Simulation summary

1. reaction Mo(PhMe)* + O* → Mo(cyclo[C(CH2)CHCHCHCHCH])* + OH* on Mo(110): RPBE//rev-vdW-DF2 (remark: this method puts whole depositions too far uphill) reaction energy (each species adsorbed separately) 0.53 eV
2. dissociation of adsorbed H2O2 into 2 adsorbed OH on Rh(111) with 6.0 preadsorbed CH3C per nm², A = 1.01 nm²: r²SCAN+rVV10//rev-vdW-DF2 (remark: not checked against measurements; the slab's lower magnetic state isn't used) reaction energy (each species adsorbed separately) -2.69 eV
3. the reaction SiBrN(CH3)2* → SiN(CH3)2* + Br* on Si-terminated TaSi2(10-12): r²SCAN+rVV10//rev-vdW-DF2 (remark: not checked against measurements) reaction energy (each species adsorbed separately) -0.25 eV
4. reaction Ru(CH3C(CH)CHC(CH2)CH3)(EtCp)* → Ru(EtCp)* + CH3C(CH)CHC(CH2)CH3* on Ru(0001): rev-vdW-DF2 (remark: this method puts whole depositions too far uphill) reaction energy (each species adsorbed separately) -0.31 eV
5. normal-density SiO2 continuous random network generated by bond switching, reaction Si-O + NH3 → Si-NH2 + H-O of one molecule with one Si-O bond, attack at the Si of one SiO4 unit, 1.61 Å bond taken as typical, leaving O shared by 2 Si with a bridging angle of 146°: r²SCAN on r²SCAN+rVV10 geometries (remark: the same calculation in r2SCAN+rVV10 missed its lab check on reaction energies; the glass is a bond-switching model; other bonds change too) reaction energy (from the free gas and the empty glass, negative if favourable) 1.20 eV
6. scission of surface-bound CHCCH into surface-bound CHC and CH on W(110): RPBE//rev-vdW-DF2 (remark: not checked against measurements) reaction energy (each species adsorbed separately) -1.24 eV
7. the reaction AlH(acac)* → Al(acac)* + H* on Al-terminated RuAl(100), acac: acetylacetonate: r²SCAN+rVV10//rev-vdW-DF2 (remark: this method puts whole depositions too far uphill) reaction energy (each species adsorbed separately) 1.07 eV
8. amorphous TiO2, reaction Ti-O + HF → Ti-F + H-O of one molecule with one Ti-O bond, at one 1.78 Å bond picked for a low transition state, with the attacked Ti bonded to 5 O, and the leaving O to 2 Ti at an angle of 131° to the bond: PBE0-D3(BJ) on r²SCAN+rVV10 geometries (remark: the same calculation in r2SCAN+rVV10 missed its lab check on reaction energies; a learned potential made the glass; other bonds change too; the search is unsure in glasses with a metal; the attacked bond doesn't fully break; the energy may include a settling of the glass) reaction energy (from the free gas and the empty glass, negative if favourable) -0.65 eV
9. otherwise hydrogen-covered germanium (001)-(2×1) surface, reaction SiH2Cl* + H* → SiH2* + HCl(g) (elimination from an adsorbed fragment; the group's Cl leaves with the other site's H) at neighbouring atoms of two dimers in one row (Ge-SiH2Cl and Ge-H), surface supercell of 2.56 nm²: rev-vdW-DF2//r²SCAN+rVV10 (remark: not checked against measurements) reaction energy (to the separated products, at the best site found) 1.64 eV
10. the reaction cyclo[C(CH2CH3)(O)CHCHCHCH]* → CH3CH2C(O)CHCHCHCH* on Ir(111): optB88-vdW//rev-vdW-DF2 (remark: not checked against measurements) reaction energy (each species adsorbed separately) -0.16 eV
11. β-Si3N4(0001) with surface densities of 6.0 NH2/nm² and 6.0 NH/nm², etch step (*N)2SiF2 + H(g) → (*N)SiHF2 + *N• (H• breaking the Si-N back bond, from the Si side; once the site has reacted with 1 HF; the site also has a dative bond to *NH2), cell area 1.50 nm²: r²SCAN+rVV10 (remark: not checked against measurements; other bonds change too) reaction energy (from the separated reactants to the product, at the best site found) 0.12 eV
12. TiSi2(131) surface step CHNH(ad) → CNH(ad) + H(ad) (Strukturbericht C54, Si/Ti-terminated, cell edges a < b < c): r²SCAN+rVV10//rev-vdW-DF2 (remark: not checked against measurements) reaction energy (each species adsorbed separately) 0.58 eV
13. amorphous HfO2 with 6.7 OH/nm², reaction O-H* + HfCp2Me2 → O-Hf(C5H5)2Me* + CH4 (HfCp2Me2 = bis(cyclopentadienyl)dimethylhafnium), supercell area of 1.19 nm²: ωB97M-V//r²SCAN+rVV10 (remark: not checked against measurements; one patch of a glass that a learned potential made) reaction energy (from the separated reactants to the adsorbed products) -2.67 eV, reaction energy (from the separated reactants to the separated products) -2.33 eV, desorption energy of the gaseous product 0.34 eV
14. PH3* → PH2* + H* on the Ni/Si-terminated NiSi(010) surface (lattice parameters b < a < c): RPBE//rev-vdW-DF2 (remark: not checked against measurements) reaction energy (each species adsorbed separately) -0.60 eV
15. decomposition of adsorbed CH3CH to adsorbed CH3 and adsorbed CH on N/Ti-terminated TiN(100): optB88-vdW//rev-vdW-DF2 (remark: not checked against measurements) reaction energy (each species adsorbed separately) 0.56 eV
16. *CH3N(CH2)CH2 → *CH3N(CH)CH2 + *H on the Al/Ir-terminated IrAl(110) facet: rev-vdW-DF2 (remark: not checked against measurements) reaction energy (each species adsorbed separately) -0.20 eV